First-principles data

Cu substitution for Ni at the (110) TB in MnP-type NiSi (one solute per 0.68 nm² of boundary area) was studied in r2SCAN (remark: not checked against measurements), where its E_seg at the most stable segregation site, relative to a substitutional site in bulk NiSi (negative if bound) equals -0.27 eV.